Calculations on Li₃MgCuN₂ [Imma] with HSE06 hybrid DFT yield an atomic volume of 11.2 A^3/atom. With r²SCAN+U, we obtain for Co₂(PO₄)(P₂O₇) [Amm2] (remark: the magnetic order is undecided) a magnetic moment per atom of 0.00 μB per atom. With r2SCAN meta-GGA, we obtain for Lu₂PaS₄ [P2/m] a density of 7.35 g/cm^3, an energy relative to competing phases of 52 meV/atom, a cohesion energy of 5.94 eV/atom and a DOS(E_F) of 0.44 per eV per atom. Calculations on KCdP [P6̄m2] (element: K) with PBEsol, harmonic yield a lowest zone-centre optic phonon wavenumber calculated with PBEsol (negative when imaginary) of 91 cm-1, a PBEsol maximum zone-center phonon frequency without the nonanalytic term of 280 cm-1, a lowest cell-doubling zone-boundary phonon frequency from PBEsol (imaginary frequencies given as negative) of 40 cm-1, a most negative imaginary-mode wavenumber calculated with the PBEsol functional (0 if none) of 0 cm-1, a maximum lattice vibrational frequency at the PBEsol level of 330 cm-1 and a ⟨ω_ph⟩ from PBEsol of 139 cm-1. Calculations on K3LaBi2 [I-42d] with r²SCAN+rVV10 yield a density of 4.21 g/cm^3 and a cohesion energy of 2.69 eV/atom. Calculations on Cu2TlSb2 [I4/mmm] with r²SCAN+rVV10 yield a magnetic moment per atom of 0.00 μB per atom. With r²SCAN+rVV10, we obtain for stannite-type Cu₂CdSiTe₄ an atomic volume of 27.6 A^3/atom. With r2SCAN meta-GGA, we obtain for La2Cu2Ga [P4/mbm] a formation energy from the elements of -0.31 eV/atom. Calculations on wolframite-type scandium tantalate with r2SCAN meta-GGA yield an atomic volume of 11.6 A^3/atom. Calculations on RbS [Cmce] with r²SCAN+rVV10 yield a formation energy from the elements of -1.09 eV/atom. With r2SCAN meta-GGA, we obtain for Nb3BeGa [Pmc21] a formation energy from the elements of -0.33 eV/atom. With r2SCAN meta-GGA, we obtain for LuAgS2 [R-3m] a B_0 of 73 GPa. With DFT (PBE), we obtain for Mn₄Fe₂As₃ [Amm2] a density of 7.85 g/cm^3, an energy relative to competing phases of 9 meV/atom, a cohesion energy of 3.99 eV/atom and a DOS(E_F) of 0.32 per eV per atom. With r2SCAN meta-GGA, we obtain for SmIr₂Ge₂ [P4/nmm] an atomic volume of 18.1 A^3/atom. With r²SCAN+U, we obtain for iron(III) oxide-hydroxide (FeO(OH)) [P31m] a magnetic moment per atom of 0.42 μB per atom. With r²SCAN+rVV10, we obtain for Ba₂AuO₂Br [R3̄m] an atomic volume of 26.6 A^3/atom.